Computed values

r2SCAN predicts that UNi2 (P63/mmc) has an ε$_{1}$ at 633 nm of -1.1 and an optical dielectric constant (imaginary part, 633 nm) of 34.
r2SCAN gives LaRuIrP$_{2}$ (I-4m2, tetragonal) an ε$_{1}$ at 633 nm of 7.9 and an optical dielectric constant (imaginary part, 633 nm) of 16.
r2SCAN predicts that TaW$_{2}$ (I4/mmm, tetragonal) has an ε$_{1}$ at 633 nm of -1.3 and an optical dielectric constant (imaginary part, 633 nm) of 23.
r2SCAN predicts that CaNiRh$_{2}$Ga$_{4}$ (R-3m, rhombohedral) has an ε$_{1}$ at 633 nm of -7.7 and an optical dielectric constant (imaginary part, 633 nm) of 15.
r2SCAN gives BaPtZn4 (Pmma) an ε$_{1}$ at 633 nm of -8.4 and an optical dielectric constant (imaginary part, 633 nm) of 11.
r2SCAN predicts that Rh$_{3}$CuGa$_{4}$ (I4/mmm, tetragonal) has an ε$_{1}$ at 633 nm of -4.3 and an optical dielectric constant (imaginary part, 633 nm) of 16.
r2SCAN+rVV10 gives Y$_{5}$Sb$_{4}$As (I4/mmm, tetragonal) an ε$_{1}$ at 633 nm of 8.4 and an optical dielectric constant (imaginary part, 633 nm) of 11.
r2SCAN predicts that MgTi$_{2}$Sn (P4/mmm, tetragonal) has an ε$_{1}$ at 633 nm of 1.7 and an optical dielectric constant (imaginary part, 633 nm) of 20.
r2SCAN gives Pd$_{9}$Au$_{2}$Bi$_{4}$ (P-3m1, trigonal) an ε$_{1}$ at 633 nm of -1.4 and an optical dielectric constant (imaginary part, 633 nm) of 20.
r2SCAN gives Y$_{5}$Ru$_{4}$In (P4/mmm, tetragonal) an ε$_{1}$ at 633 nm of -1.9 and an optical dielectric constant (imaginary part, 633 nm) of 13.
r2SCAN predicts that BaRhIrGa2 (I-4m2) has an ε$_{1}$ at 633 nm of -2.1 and an optical dielectric constant (imaginary part, 633 nm) of 19.
r2SCAN gives YIrGe (P-62m, hexagonal) an ε$_{1}$ at 633 nm of 1.9 and an optical dielectric constant (imaginary part, 633 nm) of 12.
r2SCAN predicts that Mg$_{6}$Pt$_{2}$Au (P-3m1, trigonal) has an ε$_{1}$ at 633 nm of -16 and an optical dielectric constant (imaginary part, 633 nm) of 15.
r2SCAN gives Mg2Pt3Zn (P-3m1) an ε$_{1}$ at 633 nm of -9.8 and an optical dielectric constant (imaginary part, 633 nm) of 14.
r2SCAN gives SrCu$_{2}$GaSe$_{4}$ (I-42m, tetragonal) an ε$_{1}$ at 633 nm of 7.2 and an optical dielectric constant (imaginary part, 633 nm) of 2.9.
r2SCAN predicts that LaPdPtGa (P-6m2, hexagonal) has an ε$_{1}$ at 633 nm of -2.9 and an optical dielectric constant (imaginary part, 633 nm) of 8.1.